Task: estimate the r2SCAN on r2SCAN+rVV10 geometries result for one H2 molecule in SiOₓ glass (x = 1.75, simulated as Si₄₀O₇₀) (site of lowest insertion energy in one supercell, nearest atom of the unperturbed glass 3.08 Å from its center, tightest contact H–O 2.72 Å) (remark: not checked against measurements; the glass is a bond-switching model).
Answer: energy of solution from the gas phase (negative if energetically favourable) -0.05 eV

Q: What does DFT (r2SCAN) give for interstitial Cu (Cuᵢ) in cubic W [Pm3̄n] (remark: not checked against measurements)?
A: The E_sol(Cu) vs. bulk Cu is 6.02 eV.

Task: estimate the r2SCAN on r2SCAN+rVV10 geometries result for one H2O molecule in compacted SiO₂ glass (site of lowest insertion energy in one supercell, nearest atom of the unperturbed glass 2.65 Å from its center, tightest contact H–O 1.98 Å) (remark: not checked against measurements; the glass is a bond-switching model).
Answer: energy of solution from the gas phase (negative if energetically favourable) -0.15 eV

Q: What does r2SCAN on r2SCAN+rVV10 geometries give for one H2 molecule in BPSG dielectric containing three boron and two phosphorus atoms per 14 silicon atoms (represented by Si₂₈B₆P₄O₇₅) (site of lowest insertion energy in one supercell, nearest atom of the unperturbed glass 2.86 Å from its center, tightest contact H–B 2.84 Å) (remark: not checked against measurements; the glass is a bond-switching model)?
A: The energy of solution from the gas phase (negative if energetically favourable) is -0.05 eV.

Q: What does PBEsol on rescaled r2SCAN geometries give for vacancy-trapped nitrogen in cubic Pt [Fm3̄m] (N neighboring 4 Pt, incl. vacancy formation, μ_N from N₂(g)) (remark: not checked against measurements; run without spin, though r2SCAN would give the crystal moments; a site further from the vacancy may bind it more)?
A: The dissolution energy neglecting zero-point vibrations is 2.71 eV and the heat of solution with the ZPE correction calculated in r2SCAN is 2.76 eV.

Task: estimate the PBEsol on r2SCAN geometries result for a substitutional Fe impurity at the Al site (Fe(Al)) in cubic AlRu [Pm3̄m] (chemical potentials bounded by the elemental phases or spontaneous vacancy formation, competing compounds not considered) (remark: not checked against measurements).
Answer: E_sol(Fe), Ru-rich, μ_Fe = E_bulk(Fe) 0.11 eV and E_sol(Fe), Al-rich, μ_Fe = E_bulk(Fe) 1.37 eV

Task: estimate the r2SCAN+rVV10 result for one He atom in amorphous ZrSiO4 (at one cell's lowest site, centred 2.78 Å from the nearest atom of the undisturbed glass, closest contact He to O 2.79 Å) (remark: not checked against measurements; a learned potential made the glass).
Answer: energy of solution from the gas phase (negative if energetically favourable) -0.04 eV and zero-point correction to the dissolution energy 0.02 eV

Q: What does optB86b-vdW on r2SCAN geometries give for a substitutional Cr impurity at the Al site (Cr(Al)) in tetragonal Al₂Cu [I4/mcm] (remark: not checked against measurements)?
A: The solution energy of Cr relative to bulk Cr and bulk Al is 1.05 eV.

Q: What does PBE0-D3(BJ) on r2SCAN+rVV10 geometries give for one Ne atom in P-doped silica glass (PSG, atomic P/Si = 1/8, Si₃₂P₄O₇₄ supercell) (site of lowest insertion energy in one supercell, nearest atom of the unperturbed glass 2.95 Å from its center, tightest contact Ne–O 2.96 Å) (remark: not checked against measurements; the glass is a bond-switching model)?
A: The energy of solution from the gas phase (negative if energetically favourable) is -0.07 eV.

Task: estimate the DFT (r2SCAN) result for interstitial Co (Coᵢ) in hexagonal VN [P6̄m2] (remark: not checked against measurements).
Answer: E_sol(Co) vs. bulk Co 7.44 eV

Q: What does PBEsol on r2SCAN geometries give for a substitutional Ni impurity at the Ta site (Ni(Ta)) in trigonal Ta₂N [P3̄1m] (chemical potentials bounded by the elemental phases or spontaneous vacancy formation, competing compounds not considered) (remark: not checked against measurements)?
A: The E_sol(Ni), Ta-rich, μ_Ni = E_bulk(Ni) is 2.28 eV and the E_sol(Ni), N-rich, μ_Ni = E_bulk(Ni) is 0.69 eV.

Q: What does optB86b-vdW on r2SCAN geometries give for a substitutional Nb impurity at the Al site (Nb(Al)) in cubic ScAl₃ [Pm3̄m] (chemical potentials bounded by the elemental phases or spontaneous vacancy formation, competing compounds not considered) (remark: not checked against measurements)?
A: The E_sol(Nb), Al-rich, μ_Nb = E_bulk(Nb) is 1.03 eV and the E_sol(Nb), Sc-rich, μ_Nb = E_bulk(Nb) is 0.39 eV.

Task: estimate the r2SCAN+rVV10 on rescaled r2SCAN geometries result for N trapped at a vacancy of Ti in TiSi [Pnma] (N next to 2 Si and 3 Ti, including the vacancy's formation, N taken from N2 gas, removed Ti referred to the pure element) (remark: not checked against measurements).
Answer: dissolution energy neglecting zero-point vibrations 3.22 eV and heat of solution with the ZPE correction calculated in r2SCAN 3.23 eV

Q: What does PBE0-D3(BJ) on r2SCAN+rVV10 geometries give for one HF molecule in Si₄O₅N₂ glass (site of lowest insertion energy in one supercell, nearest atom of the unperturbed glass 2.6 Å from its center, tightest contact H–N 1.62 Å) (remark: not checked against measurements; a learned potential made the glass; for the intact gas, which may also react with the glass)?
A: The energy of solution from the gas phase (negative if energetically favourable) is -0.48 eV.

Q: What does HSE06 on r2SCAN geometries give for amorphous Al₂O₃ with one added Be atom (net charge +2, Fermi energy at midgap, cell average over ground-state sites) (remark: not checked against measurements; a learned potential made the glass; the glass settled further in some cells)?
A: The solution energy relative to a free Be atom is -6.27 eV.

Q: What does r2SCAN+rVV10 on rescaled r2SCAN geometries give for vacancy-trapped hydrogen in cubic Au [Fm3̄m] (H neighboring 3 Au, incl. vacancy formation, μ_H from H₂(g)) (remark: not checked against measurements)?
A: The dissolution energy neglecting zero-point vibrations is 1.14 eV and the heat of solution with the ZPE correction calculated in r2SCAN is 1.15 eV.